First-principles data

[r²SCAN] Hg2Mg2S3Te (Cm): theoretical E_g (direct) = 0.597 eV
[evGW@r²SCAN] SiGe3N4O2 (#1), +3% biaxial strain parallel to (001): theoretical E_g (direct) = 5.783 eV